Computed values

With PBE, we obtain for a (111)-oriented film of CoSi2 (about 12 Å thick) a density of states within about 0.2 eV of the Fermi level of 0.535 states/eV per atom.

With r²SCAN, we obtain for the (001) TiSe surface [Pnma] (6.3 Å film) a density of states within about 0.2 eV of the Fermi level of 0.793 states/eV per atom.

Calculations on the (001) surface of AuO2 [I41/amd] (9.5 Å film) with PBE yield a density of states within about 0.2 eV of the Fermi level of 1.000 states/eV per atom.

Calculations on the (001) rock salt HfN surface (13.6 Å film) with PBE yield a density of states within about 0.2 eV of the Fermi level of 0.273 states/eV per atom.